crystal, symmetry, system, theory, remark, surface energy [J/m²]
Mg4Rh5Ge, P4/mmm, "(110) surface, 8.6 Å film", vdW-DF3-opt2, doubtful: it includes the strain energy of another functional's geometry, 1.68
Pb₂CdSeTe₂(010) slab, "Imm2, No. 44", t_film = 6.2 Å, PET-OMat-S (machine-learned potential), -, 0.06
AgVF₆(100) slab, "C2/m, No. 12", t_film = 7.8 Å, hybrid DFT (HSE06), doubtful: it includes the strain energy of another functional's geometry, 0.03
MgAgCu2, I4/mmm, "(100) surface, 5.8 Å film", r2SCAN+SOC, -, 1.17
IrPt₄Pd₃(100) slab, "I4/mmm, No. 139", t_film = 3.9 Å, DFT (LDA), doubtful: it includes the strain energy of another functional's geometry, 2.64
Sc3Au2Cu, P4/mmm, "(101) surface, 12.6 Å film", DFT (r2SCAN), -, 1.53
Tl₂MnSiSe₄(100) slab, "I4̄2m, No. 121", t_film = 11.9 Å, DFT-PBEsol, not the ground state, 0.19
HfTeH₂(112̄0) slab, "R3m, No. 160", t_film = 8.9 Å, DFT (LDA), doubtful: it includes the strain energy of another functional's geometry, 0.95
Pd₂CuSn₄(101̄1) slab, "R3̄m, No. 166", t_film = 7.4 Å, DFT (r2SCAN), -, 0.69
PdCuZnAl(110) slab, "F4̄3m, No. 216", t_film = 6.3 Å, hybrid DFT (HSE06), doubtful: it includes the strain energy of another functional's geometry, 1.30
NbRh₃(311) slab, "Pm3̄m, No. 221", t_film = 3.5 Å, DFT (LDA), doubtful: it includes the strain energy of another functional's geometry, 3.38
Ag₂SiS₃(100) slab, "Cmc2₁, No. 36", t_film = 11.4 Å, HSE12s, doubtful: it includes the strain energy of another functional's geometry, 0.13
Ca₂PF(010) slab, "Pmmn, No. 59", t_film = 10.6 Å, PBEsol+D3(BJ), doubtful: it includes the strain energy of another functional's geometry, 1.09
Rh₃GeBi₂(100) slab, "Cmc2₁, No. 36", t_film = 11.6 Å, DFT-PBEsol, -, 0.90
CaMg₃(101̄1) slab, "P6₃/mmc, No. 194", t_film = 7.9 Å, hybrid DFT (HSE06), doubtful: it includes the strain energy of another functional's geometry, 0.65
Al₂GeS(110) slab, "I4̄2d, No. 122", t_film = 5.9 Å, PET-OMat-S (machine-learned potential), -, 0.62